Computed values

Q: What does r2SCAN-D4//ωB97X-D3(BJ) give for the gas-phase abstraction Mo((CH3)3CN)2(N(CH3)2)2 + OH → Mo((CH3)3CN)2(CH3NCH2)(N(CH3)2) + H2O (remark: the same calculation in ωB97M-V missed its lab check on transition metals' reaction enthalpies)?
A: The enthalpy of reaction at 298 K is -130.0 kJ/mol.

Q: What does PW6B95-D3(BJ)//ωB97X-D3(BJ) give for the protolytic elimination of HF from WOF₄ + CH₃SH to form WO(CH₃S)F₃ in the gas phase (remark: the same calculation in ωB97M-V missed its lab check on transition metals' reaction enthalpies)?
A: The enthalpy of reaction at 298 K is 46.0 kJ/mol.

Q: What does CCSD(T)//ωB97X-D3(BJ) give for the protolytic elimination of HF from NbClF₄ + HCl to form NbCl₂F₃ in the gas phase (remark: the same calculation in ωB97M-V missed its lab check on transition metals' reaction enthalpies)?
A: The enthalpy of reaction at 298 K is 25.2 kJ/mol.

Task: estimate the PBE0-D3(BJ)//ωB97X-D3(BJ) result for the gas-phase protolysis Ti(CH3)2Cp2 + CH3OH → Ti(CH3O)(CH3)Cp2 + CH4 (remark: the same calculation in ωB97M-V missed its lab check on transition metals' reaction enthalpies).
Answer: enthalpy of reaction at 298 K -147.5 kJ/mol

Task: estimate the PW6B95-D3(BJ)//ωB97X-D3(BJ) result for the gas-phase abstraction Ir(EtCp)(CO)2 + H → Ir(cyclo[C(CH2CH2)CHCHCHCH])(CO)2 + H2 (remark: the same calculation in ωB97M-V missed its lab check on transition metals' reaction enthalpies).
Answer: enthalpy of reaction at 298 K -9.8 kJ/mol

Q: What does ωB97M-V//ωB97X-D3(BJ) give for the gas-phase protolysis MoCp2Cl2 + CH3OH → Mo(CH3O)CpCl2 + CpH (remark: this method missed its lab check on transition metals' reaction enthalpies)?
A: The enthalpy of reaction at 298 K is 64.2 kJ/mol, the molar Gibbs energy change on reaction at 100 °C and a pressure of 1 bar is 48.0 kJ/mol, the molar Gibbs energy change on reaction at 200 °C and a pressure of 1 bar is 44.1 kJ/mol, the molar Gibbs energy change on reaction at 300 °C and a pressure of 1 bar is 40.4 kJ/mol and the molar Gibbs energy change on reaction at 400 °C and a pressure of 1 bar is 36.8 kJ/mol.

Task: estimate the CCSD(T)//ωB97X-D3(BJ) result for the bimolecular gas-phase exchange HfF₄ + GeH₄ → HfHF₃ + GeH₃F (remark: not checked against measurements).
Answer: enthalpy of reaction at 298 K 165.5 kJ/mol

Q: What does CCSD(T)//ωB97X-D3(BJ) give for the bimolecular gas-phase exchange W(CH₃)₃Cl₃ + Al(CH₃)₃ → W(CH₃)₄Cl₂ + Al(CH₃)₂Cl (remark: not checked against measurements)?
A: The enthalpy of reaction at 298 K is -63.4 kJ/mol.

Task: estimate the ωB97M-V//ωB97X-D3(BJ) result for the protolytic elimination of HF from WF₆ + CH₃CH₂OH to form W(CH₃CH₂O)F₅ in the gas phase (remark: this method missed its lab check on transition metals' reaction enthalpies).
Answer: enthalpy of reaction at 298 K -19.1 kJ/mol, molar Gibbs energy change on reaction at 100 °C and a pressure of 1 bar -19.9 kJ/mol, molar Gibbs energy change on reaction at 200 °C and a pressure of 1 bar -19.3 kJ/mol, molar Gibbs energy change on reaction at 300 °C and a pressure of 1 bar -18.7 kJ/mol and molar Gibbs energy change on reaction at 400 °C and a pressure of 1 bar -18.1 kJ/mol

Task: estimate the ωB97M-V//ωB97X-D3(BJ) result for the gas-phase protolysis Ru(MeCp)2 + HCOOH → Ru(HCOO)(MeCp) + MeCpH (MeCpH: 1-methylcyclopentadiene) (remark: this method missed its lab check on transition metals' reaction enthalpies).
Answer: enthalpy of reaction at 298 K 193.3 kJ/mol, molar Gibbs energy change on reaction at 100 °C and a pressure of 1 bar 176.5 kJ/mol, molar Gibbs energy change on reaction at 200 °C and a pressure of 1 bar 172.3 kJ/mol, molar Gibbs energy change on reaction at 300 °C and a pressure of 1 bar 168.3 kJ/mol and molar Gibbs energy change on reaction at 400 °C and a pressure of 1 bar 164.3 kJ/mol

Q: What does PBE0-D3(BJ)//ωB97X-D3(BJ) give for the bimolecular gas-phase exchange RhF₆ + Al(C₂H₅)₃ → Rh(C₂H₅)F₅ + Al(C₂H₅)₂F (remark: not checked against measurements; a species has a lower, rearranged form; a species is a high-lying quartet, not what would really form)?
A: The enthalpy of reaction at 298 K is -311.4 kJ/mol.

Q: What does PBE0-D3(BJ)//ωB97X-D3(BJ) give for the gas-phase protolysis Ru(acac)2(CO)2 + HI → Ru(acac)I(CO)2 + Hacac (Hacac: acetylacetone (enol), acac: acetylacetonate) (remark: the same calculation in ωB97M-V missed its lab check on transition metals' reaction enthalpies)?
A: The enthalpy of reaction at 298 K is 13.9 kJ/mol.

Task: estimate the r2SCAN-D4//ωB97X-D3(BJ) result for the abstraction reaction Ti(CH₃)Cl₃ + Cl → Ti(CH₂)Cl₃ + HCl in the gas phase (remark: the same calculation in ωB97M-V missed its lab check on transition metals' reaction enthalpies).
Answer: enthalpy of reaction at 298 K -30.1 kJ/mol

Q: What does PBE0-D3(BJ)//ωB97X-D3(BJ) give for the protolytic elimination of HF from MoHF₅ + H₂ to form MoH₂F₄ in the gas phase (remark: the same calculation in ωB97M-V missed its lab check on transition metals' reaction enthalpies; a species has a lower, rearranged form)?
A: The enthalpy of reaction at 298 K is 38.8 kJ/mol.

Q: What does PW6B95-D3(BJ)//ωB97X-D3(BJ) give for the gas-phase abstraction Ti(CH3)2Cp2 + NH2 → Ti(CH2)(CH3)Cp2 + NH3 (remark: the same calculation in ωB97M-V missed its lab check on transition metals' reaction enthalpies)?
A: The enthalpy of reaction at 298 K is -44.7 kJ/mol.

Q: What does PW6B95-D3(BJ)//ωB97X-D3(BJ) give for the gas-phase protolysis RuCl4 + H2O2 → Ru(OOH)Cl3 + HCl (remark: the same calculation in ωB97M-V missed its lab check on transition metals' reaction enthalpies; a ground state's spin is unsure)?
A: The enthalpy of reaction at 298 K is 0.8 kJ/mol.